Computed values

Crystal & Space group & System & Method & Remark & Lowest stable net charge [e] \\
\hline
Ge4SeS3 & P-1 & As on S's site, an ordered alloy, on the 2i site with 3 Ge neighbours at a mean 2.44 Å & DD-RSH-CAM & a further charge may be stable; this method missed its lab check & -1 \\
ScAl7N8 & Cm & interstitial Si, an ordered alloy & r2SCAN with HSE06 band edges & a lower state may be missing; a further charge may be stable & -2 \\
2H-WSe2 & P63/mmc & Ca on W's site & hybrid DFT (HSE06) & a charge may not be stable; a further charge may be stable & -2 \\
rhombohedral Bi$_{2}$Se$_{3}$ & - & Ar interstitial & r2SCAN+rVV10 with HSE06 band edges & the carriers may be the host's own; a charge may not be stable; a lower state may be missing; a further charge may be stable; this method missed its lab check & 0.00 \\
orthorhombic Sb$_{2}$Se$_{3}$ & - & Pd interstitial & DD-RSH-CAM & a lower state may be missing; a further charge may be stable; this method missed its lab check & -2 \\
GaAlSb$_{2}$ & P$\bar{4}$m2, #115 & Pd dopant on an Al site, alloy with an ordered atomic arrangement & hybrid DFT (HSE06) & a charge may not be stable; a further charge may be stable & -2 \\
Si$_{2}$CN$_{4}$ & Aea2, #41 & Fe dopant on a Si site & hybrid DFT (HSE06) & this method missed its lab check & -2 \\